Within r²SCAN, orthorhombic Pd<sub>4</sub>CuGa (Cmmm) is found to have a colour parameter L* of 81, a CIE a* of 2, a yellowness (b*) of 6 and a chroma in the CIE L*a*b* colour space of 6.
Within r²SCAN, tetragonal IrPt<sub>4</sub>Cu<sub>3</sub> (I4/mmm) is found to have a colour parameter L* of 87, a CIE a* of 0.00, a yellowness (b*) of 2 and a chroma in the CIE L*a*b* colour space of 2.
Within r²SCAN, rhombohedral Rh<sub>4</sub>Ir<sub>2</sub>Pd (R-3m) is found to have a colour parameter L* of 92, a CIE a* of -1, a yellowness (b*) of 3 and a chroma in the CIE L*a*b* colour space of 3.
rhombohedral NiPt<sub>2</sub>Zn<sub>4</sub> (R-3m) was studied in r²SCAN, where its colour parameter L* equals 82, its CIE a* equals 5, its yellowness (b*) equals 6 and its chroma in the CIE L*a*b* colour space equals 8.